First-principles data

1. α-cristobalite SiO2(101) with 4.9 single silanols per nm², band of the bend of OH bonded to Hf and Si (one mode per cell) at the reacting site after the step In-O-H* + HfCl4 → In-O-HfCl3* + HCl (earlier: InMe3 binds at O-H and loses Me as CH4, then H2O replaces the grafted group's Me with OH, releasing CH4 (twice)), 1.6 nm² cell: r2SCAN+rVV10 (remark: such values missed their lab check in r2SCAN+rVV10; the product may have lower forms) wave number (harmonic) 1160 cm^-1, harmonic vibrational frequency upon H-to-D isotopic substitution 895 cm^-1
2. hexagonal GaN, Mn_Ga-Be_i associate, charge +1, Cs symmetry, local vibrational mode: the 3rd highest of 7, mostly of atoms other than the defect's Be, in a phonon gap: RPBE at r2SCAN's lattice (remark: its lab check passed, but had no case like this) wave number within the harmonic approximation 500 cm^-1
3. Si(100)-(2×1) surface made up of H–Si–Si–OH dimers with all OH groups on one side of the row, gain peak (mostly the N-C stretch of CH3 bonded to N) in the infrared difference spectrum (after less before, reacting groups only, field normal to the surface, 20 cm-1 line width) of the step O-H* + Hf(NEtMe)4 → O-Hf(NEtMe)3* + HNEtMe, A_cell = 1.2 nm²: r2SCAN+rVV10 (remark: the product may have lower forms) wave number (harmonic) 1144 cm^-1
4. β-Si3N4(0001) with 6.0 NH2 and 6.0 NH per nm², band of the symmetric N-H stretch of NH2 bonded to Si (one mode per cell) at the reacting site after the step N-H* + Hf(NMe2)4 → N-Hf(NMe2)3* + HNMe2, 1.5 nm² cell: GGA-PBEsol (remark: such values missed their lab check in r2SCAN+rVV10; the product may have lower forms) wave number (harmonic) 3392 cm^-1
5. bare Mo(110), band of the O-C stretch of CH2 bonded to two Mo and O (one mode per cell) at the reacting site after the step OMe* → H2C=O* + H* (earlier: OMe is adsorbed alone), 1.1 nm² cell: GGA-PBEsol (remark: such values missed their lab check in r2SCAN+rVV10; the product may have lower forms) wave number (harmonic) 883 cm^-1
6. a-InGaZnO4 (6.9 OH/nm²), band of the rock of CH3 bonded to Al (2 modes per cell) at the reacting site before the step O-AlMe(OiPr)* + H2O → O-Al(OH)(OiPr)* + CH4 (earlier: AlMe2(OiPr) monomer binds at O-H and loses Me as CH4), A_cell = 1.2 nm²: GGA-PBEsol (remark: such values missed their lab check in r2SCAN+rVV10; one small patch, and a learned potential made the glass) intensity-weighted centroid of the harmonic frequencies 645 cm^-1
7. clean (0001) surface of ruthenium, band of the bend of CH bonded to two C and Co (mixed with the C-C stretch of CH bonded to two C and Co; the 3rd highest in wavenumber of 6 such; 2 modes per cell) at the reacting site after the step CoCp(CO)2 → Co(C5H5)(CO)* + CO*, A_cell = 1.0 nm²: rev-vdW-DF2 (remark: such values missed their lab check in r2SCAN+rVV10; the product may have lower forms) intensity-weighted centroid of the harmonic frequencies 1039 cm^-1
8. hydroxylated α-Al2O3(0001), with 15.3 bridging OH per nm², band of the symmetric C-H stretch of CH3 bonded to Si (3 modes per cell) at the reacting site before the step O-SiMe3* + AlMe3 → O-AlMe2* + SiMe4 (earlier: SiMe3(NMe2) binds at O-H and loses NMe2 as HNMe2), 1.4 nm² cell: r2SCAN+rVV10 (remark: such values missed their lab check in r2SCAN+rVV10) intensity-weighted centroid of the harmonic frequencies 2998 cm^-1, ν_anh (Morse estimate) 2870 cm^-1, harmonic vibrational frequency upon H-to-D isotopic substitution 2154 cm^-1
9. aminated monoclinic HfO2(001), with 3.8 bridging NH2 and 3.8 bridging OH per nm², band of the bend of OH bonded to two Hf (the lower in wavenumber of 2 such; 3 modes per cell) at the reacting site before the step N-H* + HfCl4 → N-HfCl3* + HCl, 1.1 nm² cell: GGA-PBEsol (remark: such values missed their lab check in r2SCAN+rVV10) intensity-weighted centroid of the harmonic frequencies 884 cm^-1